DFT results

formula & symmetry & case & functional & remark & result \\
\hline
hydroxylated α-Al$_2$O$_3$(0001) (15.3 bridging OH/nm²) & - & adsorbed product of the step W(CO)6 → W(CO)5* + CO, 0.73 nm⁻² coverage & r2SCAN on r2SCAN+rVV10 geometries & the product may have lower forms & adsorbate-induced VL shift vs. the surface before adsorption 1.24 eV \\
non-crystalline In-Zn oxide of metal composition In:Zn = 5:1 & - & O atom (bonded to 3 In and 1 Zn at 2.07 to 2.20 Å), sample 3, generated by quenching, no defect introduced & r2SCAN & such values missed their lab check; a learned potential made the glass & oxygen-17 quadrupolar coupling C_Q 2.62 MHz; EFG asymmetry parameter η 0.46 \\
H$_2$* + I* → HI* + H* on the Mo/Si-terminated (110) surface of tetragonal MoSi$_2$ & - & - & rev-vdW-DF2 & not checked against measurements & reaction energy with each species adsorbed separately 1.32 eV \\
gas-phase reaction of IrCl(CO)$_3$ with Al(N(CH$_3$)$_2$)3 giving Ir(N(CH$_3$)$_2$)(CO)$_3$ and Al(N(CH$_3$)$_2$)2Cl by ligand exchange & - & - & ωB97X-D3(BJ) & - & length of the reacting Ir–Cl bond in the first reactant 2.33 Å; Mayer bond order of the first reactant's reacting iridium–chlorine bond 0.75; Hirshfeld partial charge on the Ir atom of the first reactant 0.00 e; reacting Al-N bond distance in reactant 2 1.78 Å; Mayer bond order of the reacting Al-N bond in the second reactant 1.11; Hirshfeld charge on Al in the second reactant 0.58 e \\
reaction Ni(cyclo[C(CHCH3)CHCHCHCH])* → Ni* + cyclo[C(CHCH3)CHCHCHCH]* on Ni-terminated δ-Ni2Si(100) (axes b < a < c) precovered with 15.3 Si per nm² & - & slab area 1.05 × 10⁻¹⁴ cm² per cell & harmonic transition-state theory on rev-vdW-DF2 & this method missed its lab check on clean surfaces' barriers; the saddle has no imaginary mode on a rigid slab; DFT didn't follow the whole path; the saddle is mainly another motion than the bond's breaking & lg(k$_{fwd}$/s⁻¹) at 200 °C 4.4; lg(k$_{fwd}$/s⁻¹) at 300 °C 5.8; lg(k$_{fwd}$/s⁻¹) at 400 °C 6.9; log10 k$_b$ (s⁻¹ per site, unit coverages) at 300 °C 5.6 \\
In-Ga-Zn oxide (amorphous, 3:1:1 metal atomic ratio) & - & O atom (bonded to 3 In; 1.97 Å from the defect) at interstitial H (charge -1; as a hydroxyl; nearest metals Ga at 2.4 Å, Ga at 2.4 Å, In at 3.0 Å, In at 3.0 Å and Zn at 3.3 Å) & r2SCAN & not checked against measurements; a learned potential made the glass; metals trap two of the electrons, and in HSE06 such forms are almost never as stable as charge +1; includes a lasting rearrangement of the glass; without the cell's charged background, about 0.2 eV higher per unit of positive charge; with the core hole its sign may differ & initial-state chemical shift of the O 1s binding energy from its mean in the defect-free film 0.33 eV; initial-state O 1s core-level shift (CLS) from the same atom's binding energy in the pristine structure 0.10 eV \\
[Zr(C$_2$H$_5$O$_2$)(OH)(H$_2$O)$_5$]2+ cation in aqueous media & - & distorted capped octahedral, singlet, ligand bound by 1 alcohol O, protonated at alcohol O; ligand, in any protonation state: ethylene glycol & ωB97M-V/SMD//B3LYP-D4 with no outer waters & - & IAO partial charge of Zr 1.78 e; intrinsic atomic orbital charge on the ethylene glycol ligand -0.20 e; mean net charge per inner-sphere water molecule in the intrinsic atomic orbital basis 0.17 e; sum of IAO atomic charges over the OH ligand -0.43 e; net atomic charge of the most positive H from IAO population analysis 0.446 e \\
intermediate in the gas-phase ligand metathesis WHCl$_5$ + BH$_3$ → WH$_2$Cl$_4$ + BH$_2$Cl & - & spin multiplicity 1, containing both the breaking and the forming bonds & r2SCAN-D4//ωB97X-D3(BJ) & not checked against measurements & enthalpy at 298 K with respect to the infinitely separated reactants -132.7 kJ mol⁻¹ \\
gas-phase silylation WH2Cp2 + Si2Cl6 → WH(SiCl3)Cp2 + SiHCl3 & - & - & transition-state theory with Eckart tunneling on PBE0-D3(BJ)//ωB97X-D3(BJ) & not checked against measurements; part of the path wasn't followed, so the barrier may be higher & base-10 logarithm of the limiting high-pressure rate constant k$_∞$ in cm³ molecule⁻¹ s⁻¹ at 100 °C -25.2; base-10 logarithm of the limiting high-pressure rate constant k$_∞$ in cm³ molecule⁻¹ s⁻¹ at 200 °C -23.3; base-10 logarithm of the limiting high-pressure rate constant k$_∞$ in cm³ molecule⁻¹ s⁻¹ at 300 °C -22.0; base-10 logarithm of the limiting high-pressure rate constant k$_∞$ in cm³ molecule⁻¹ s⁻¹ at 400 °C -21.1 \\
magnesium & P6$_3$/mmc & (11$\bar{2}$0) cleavage, cleaved between atomic layers spaced 1.59 Å apart & r2SCAN & not checked against measurements & ideal work of separation to form two surfaces relaxed with (1×1) periodicity 1.676 J/m²; rigid decohesion energy (sum over both surfaces, no relaxation) 1.697 J/m²; peak tensile stress in unrelaxed cleavage 8.44 GPa; separation δ at maximum traction 0.8 Å; rigid W$_{sep}$ per broken bond 0.25 eV \\
one Co adatom on 0.25 ML I/Pt(111) & - & - & PBEsol & not checked against measurements; the adatom is metastable, as it's lower once it enters or rearranges the surface; it may sink or react before it hops; the added element's arrangement is assumed & hopping diffusion barrier E$_{hop}$ along the lowest-barrier direction 0.488 eV \\
reaction Rh(acac)(cod)* → Rh(cod)* + acac* on Rh(100) & - & acac: acetylacetonate, cod: 1,5-cyclooctadiene & harmonic transition-state theory on RPBE//rev-vdW-DF2 & - & lg(k$_{fwd}$/s⁻¹) at 200 °C 13.0; lg(k$_{fwd}$/s⁻¹) at 300 °C 13.1; lg(k$_{fwd}$/s⁻¹) at 400 °C 13.1; log10 k$_b$ (s⁻¹ per site, unit coverages) at 300 °C 4.8; common logarithm of the reaction probability per molecule striking the surface from the gas at 300 °C -6.4 \\